* InGaZnO₄ (#10), complex formed by the fluorine interstitial and gallium-site aluminum, Ga and Zn ordered in rows, charge +2, spin 3/2, about C1 symmetry, nucleus: Zn with 4 O at 1.94 to 2.00 Å, 4.23 Å from the atom with the most spin: HSE06 ⁶⁷Zn quadrupolar coupling constant C_Q -6.93 MHz, quadrupolar asymmetry parameter η_Q 0.33, net spin within the atom's Voronoi cell 0.001 electrons, PAW-sphere s spin population of the atom -0.006 electrons, site-projected net spin of p character (PAW sphere) -0.006 electrons, d-orbital spin population in the atom's PAW sphere 0.013 electrons
* (0001)-oriented α-Al₂O₃ with its surface hydroxylated to 15.3 bridging OH per nm², F atom (bonded to W; accepting an H bond from O; one of 4 alike) of intact adsorbed WOF4, adsorbate coverage of 0.73 per nm²: PBEsol ΔSCF on r2SCAN+rVV10 geometries (remark: its lab check passed, but had no case like this; less sure, as electrons probably drifted into a level that the hole pulls down) F 1s BE (vs. E_vac of the adsorbate-free surface, one-point calibration to experiment) 690.83 eV
* beta-Si₃N₄, complex formed by a silicon-on-nitrogen antisite defect and nitrogen-site oxygen, q = -2, point group C1: PBEsol at r2SCAN's lattice mean separation of the defect's oxygen atom from 2 neighbouring silicon atoms 1.655 Å
* a-MoO₃ surface (4.1 OH nm⁻²) representing the native oxide of molybdenum, reaction O-H* + Ru(tmm)(CO)3 → O-Ru(CO)3(tmm·H)* (Ru(tmm)(CO)3 = tricarbonyl(trimethylenemethane)ruthenium) at a full inhibitor layer of 3-hexyne (bound by hexyne + H* → C6H11*; 2.7 per nm²), less one molecule per cell,, lateral cell area: 1.46 nm²: HSE06-D3(BJ)//r2SCAN+rVV10 (remark: not checked against measurements; a surface atom is drawn up, over an unknown barrier; an unconfirmed saddle; one patch of a glass that a learned potential made) transition-state energy relative to the separated reactants 0.95 eV, activation barrier from the adsorbed state 1.77 eV, E_TS(inhibited) − E_TS(uninhibited), each at its best site 0.97 eV
* organosilicate glass (SiCOH) with two methyl groups to three Si (modelled as Si27C18O45H54), reaction Si-O + HBr → Si-Br + H-O of one molecule with one Si-O bond, at one 1.65 Å bond picked for a low transition state, with the attacked Si bonded to 3 O and 1 C, and the leaving O to 2 Si at an angle of 127° to the bond, in the product: r2SCAN+rVV10 (remark: the glass is a bond-switching model) partial charge of the attacked silicon from Bader analysis 3.03 e, QTAIM charge of the leaving O atom -1.46 e, Bader charge on the Br atom of the molecule -0.70 e, AIM charge on the hydrogen atom being transferred 0.62 e
* isolated slab with 3 metal-atom layers built from bulk P21/c Hf₀.₅Zr₀.₅O₂ in the (1̄11) orientation, Hf/Zr/Hf/Zr plane sequence, bare faces: r2SCAN+rVV10 (remark: not checked against measurements) mean cation–O bond length for 2-coordinate O at the surface 1.98 Å, average q_Bader of surface O bound to 2 cations -1.21 e, mean cation–O bond length for 3-coordinate O at the surface 2.14 Å, average q_Bader of surface O bound to 3 cations -1.33 e, mean cation–O bond length for 4-coordinate O at the surface 2.19 Å, average q_Bader of surface O bound to 4 cations -1.36 e
* GaAs (#216), Mn substituting for Ga at the Ga core of a 90° Shockley partial, Burgers vector 1/6⟨112⟩, line along ⟨110⟩, glide plane (111), core structure: glide set, with the double-period reconstruction, one defect per 16.0 Å of line: r²SCAN (remark: not checked against measurements; includes the potential of a charged line, which depends on the cell) ε(+1/-1) − E_VBM,bulk at the core 0.49 eV
* gaseous ZnEt(vinyl), name: ethyl(vinyl)zinc: ωB97M-V//ωB97X-D3(BJ) cation energy change on optimisation from the neutral molecule's geometry -0.50 eV
* initially bare TiN(100), then modified (N replaced by 2 O: 2.8 per nm²), recoil ejection of TiO from the surface, kick along the outward normal to the group TiO as a whole, which has 3 Ti-N and 2 Ti-O bonds to the surface and whose Ti lies 1.64 Å below the highest atom, 0.71 nm² cell at 0 K, one trajectory after a recoil of 6.981 eV: r2SCAN molecular dynamics rise in potential energy 13.03 fs into the simulation 1.03 eV, rise in potential energy 24.05 fs into the simulation 2.37 eV, rise in potential energy 40.03 fs into the simulation 3.90 eV, rise in potential energy 59.68 fs into the simulation 5.02 eV, rise in potential energy 84.94 fs into the simulation 5.74 eV, rise in potential energy 115.82 fs into the simulation 5.97 eV
* gas-phase reaction SnMe3Br → SnMe2Br + Me: CCSD(T)//PBE0-D3(BJ) DH_298 (bond dissociation enthalpy) 290.2 kJ/mol
* interstitial hydrogen in amorphous indium gallium zinc oxide (In:Ga:Zn = 3:1:1), mean across sites: DD-PBE0 + transition-state theory with r2SCAN prefactors (remark: a learned potential made the glass; not checked against measurements) common logarithm of the proton jump frequency in s⁻¹ from one O to another over the lowest barrier, charge state +1, at 100 °C 5.6, common logarithm of the proton jump frequency in s⁻¹ from one O to another over the lowest barrier, charge state +1, at 250 °C 7.7, common logarithm of the proton jump frequency in s⁻¹ from one O to another over the lowest barrier, charge state +1, at 400 °C 8.9
* amorphous oxide with a metal composition of In:Ga:Zn = 1:2:1, In atom (neighbours O at 2.10, 2.11, 2.19, 2.19 and 2.21 Å; nearest metal Ga at 2.88 Å; 2.4 Å from the defect) at an O vacancy holding one H (charge 0; as H on metal; the missing O was bonded to 3 In and 1 Ga; nearest metals Ga at 2.2 Å, In at 2.4 Å, In at 2.5 Å, In at 2.6 Å and Zn at 3.1 Å): HSE06 on r2SCAN geometries (remark: not checked against measurements; a learned potential made the glass; it may ionize in a larger cell; this method's Ga and In couplings were 30 to 70% too small in two measured radicals; the isotropic part lacks core polarization; this form is never the stable one in HSE06) Fermi contact term for ¹¹⁵In 242 MHz, principal ¹¹⁵In hyperfine coupling constant of least magnitude 239 MHz, intermediate-magnitude principal value of the ¹¹⁵In hyperfine tensor 240 MHz, ¹¹⁵In HFCC (largest-magnitude principal component) 247 MHz
* surface reaction CH₃OH_ads → CH₃O_ads + H_ads on single-crystal Pt(111): rev-vdW-DF2 (remark: this method missed its lab check) forward barrier E_a,fwd, referenced to the adsorbed reactant 0.80 eV, energy of the activated complex relative to the reactant in the gas phase 0.23 eV
* (1̄11)-oriented monoclinic HfO₂ after surface hydroxylation (2.3 × 10¹⁴ terminal and 2.3 × 10¹⁴ bridging OH groups/cm²), surface O atom (bonded to 3 Hf, and to Si of the adsorbate; 1.1 Å below the adsorbate-free surface's top heavy atom) beside the adsorbed product of the step O-H* + SiCl4 → O-SiCl3* + HCl, adsorbate coverage of 0.76 per nm²: r2SCAN ΔSCF on r2SCAN+rVV10 geometries (remark: its lab check passed, but had no case like this; the product may have lower forms) O 1s BE (vs. E_vac of the adsorbate-free surface, one-point calibration to experiment) 535.68 eV, ΔBE(O 1s) vs. the substrate peak 0.48 eV, O 1s BE shift from the substrate line (initial-state part only) 0.21 eV, final-state term of ΔE_B(O 1s) relative to the substrate peak 0.27 eV
* hydroxylated α-cristobalite SiO₂(101) with 4.9 single silanols per nm², reaction O-Ru(C5H5)* + N2H4 → O-Ru(NHNH2)* + CpH (co-reactant's ligand exchange; following O-H* + RuCp2 → O-Ru(C5H5)* + CpH; the grafted Ru is bonded to one O and one OH of the surface), 1.63 nm² slab cell: HSE06-D3(BJ)//r2SCAN+rVV10 (remark: r2SCAN+rVV10 missed its lab check on barriers; a spin crossing wasn't calculated) activation energy from the adsorbed state 1.52 eV, transition-state energy relative to the separated reactants -0.04 eV, reverse barrier height with respect to an intermediate 0.52 eV, energetic span δE, max(E_j − E_i) with state j after state i, desorption included 4.01 eV
* P_S defect in a free-standing 1T-HfS₂ monolayer: r2SCAN+rVV10+SOC (remark: one charge is never the lowest in HSE06 (negative U); such values missed their lab check) trap level E_t − E_v (0/+) 0.23 eV, donor ionization energy (0/+) 1.34 eV, ε(+1/0) vs. vacuum -6.41 eV, acceptor ionization energy (-/0) 0.40 eV, trap depth E_c − E_t (-/0) 1.16 eV, ε(0/-1) vs. vacuum -6.24 eV
* transition state of the gas-phase reaction Ru(C2H5)Cp(CO)2 + HOSiH2OSiH2OH → Ru(OSiH2OSiH2OH)Cp(CO)2 + C2H6, singlet path, step 2 of 2; second reactant: a molecular model of a pair of neighbouring silanols; surface modeled: silica: ωB97X-D3(BJ) imaginary frequency magnitude 132 1/cm, d(Ru–H) of the additional bond between the reactants 2.13 Å, MBO(Ru–H) for the additional bond between reactants 1 and 2 0.13, sum of Hirshfeld charges on the atoms of the first reactant 0.70 e
* SiO2 on Si0.75Ge0.25(110) strained to Si, Si atom (bonded to 2 O at 1.61 to 1.62 Å, 1 Si at 2.31 Å and 1 Ge at 2.38 Å; bonded to the added O; 0.9 Å into the Si0.75Ge0.25 from the interface) at interstitial O (charge 0; 0.3 Å into the Si0.75Ge0.25 from the interface) in a stack: PBEsol ΔSCF on HSE06 geometries (remark: atoms' shifts narrowly missed their lab check; one small model of the interface; the frozen core made Si's shifts 12% too large in test molecules) Si 2p BE shift (reference: mean line position inside defect-free Si₀.₇₅Ge₀.₂₅) 1.29 eV, initial-state Si 2p CLS vs. the mean line of the defect-free Si₀.₇₅Ge₀.₂₅ interior 0.55 eV, total Si 2p BE shift minus its initial-state part (ref. mean line inside defect-free Si₀.₇₅Ge₀.₂₅) 0.74 eV
* the reactant complex of the gas-phase ligand exchange SiCl(CH3)3 + AlH3 → SiHCl(CH3)2 + AlH2(CH3), singlet: PBE0-D3(BJ)//ωB97X-D3(BJ) (remark: not checked against measurements) enthalpy relative to the separated reactants at 298 K -49.6 kJ/mol
* the gas-phase ion-pair formation e⁻ + Mo(O)H → MoO⁺ + H⁻ + e⁻: ωB97M-V//ωB97X-D3(BJ) (remark: not checked against measurements; a ground state's spin is unsure) 0 K thermochemical limit for the reaction 9.77 eV
* interstitially incorporated Zr in amorphous Ru₅₀Ta₅₀, initially placed in the largest voids and relaxed, averaged over sites: PBEsol on r2SCAN geometries (remark: not checked against measurements; a learned potential made the glass) solution energy referenced to bulk Zr 0.32 eV
* Ru(0001), with a quarter layer of O in hcp hollows (2×2), surface Ru atom (bonded to H, O and 9 Ru; 1.1 Å below the adsorbate-free surface's top heavy atom; one of 2 alike) beside reacted HBr (split into Br (on Ru) and H (on Ru)), coverage 0.99 per nm²: r2SCAN+rVV10 (remark: other products may be lower) Ru-H bond distance 1.87 Å, Ru-O bond distance 2.02 Å, min. Ru-Ru bond distance 2.55 Å, longest Ru-Ru bond distance 2.84 Å
* C on an interfacial Si site (coincidence interface, Si-terminated CoSi₂(111) / N-terminated WC-type TaN(0001)), 0.86 nm² of interface per solute atom, surface cell ratio 7:12, relative rotation 10.9°, residual TaN strain -2.2% / -2.2%: r²SCAN (remark: not checked against measurements; an idealized interface, with no sites tried inside the TaN; a lower structure may exist; the clean interface may be only metastable) segregation energy at the most stable site, relative to a substitutional site in bulk CoSi₂ (negative = favorable segregation) -1.17 eV
* wurtzite GaN (P63mc), Ru on Ga's site, charge +1, no free-carrier scattering, averaged over directions: r2SCAN + T-matrix and Boltzmann transport (remark: this method missed its lab check on dopants that give free carriers; the defect's scattering is probably a little low) κ_L at 300 K with 1 × 10¹⁷ defects/cm³ 240 W/(m·K), κ_L at 300 K with 1 × 10¹⁸ defects/cm³ 238 W/(m·K), k_L (300 K, defect conc. 1e19 cm⁻³) 217 W/(m·K), phononic thermal conductivity at 300 K with 1 × 10²⁰ defects per cubic centimeter 141 W/(m·K), κ_L at 300 K with 1 × 10²¹ defects/cm³ 62.0 W/(m·K)